formula; system; theory; remark; core-level Si 2p3/2 binding energy (from the vacuum level of the adsorbate-free surface, calibrated to one measured line) [eV]; core-level Si 2p3/2 binding-energy shift (relative to the substrate's own line) [eV]; initial-state part of the Si 2p3/2 shift (relative to the substrate's own line) [eV]; final-state (screening) part of the Si 2p3/2 shift (relative to the substrate's own line) [eV]
CH3-terminated Si(111) (one CH3 per surface Si atom); "surface Si atom (bonded to C and 2 Si, and to O of the adsorbate; 1.6 Å below the adsorbate-free surface's top heavy atom) beside reacted RuO4 (split into HORu (with H from the slab, on C) and 3 × O (on Si)), coverage 0.87 per nm²"; r²SCAN ΔSCF on r²SCAN+rVV10 geometries; "its lab check passed, but had no case like this; other products may be lower"; 104.16; 1.11; 0.59; 0.52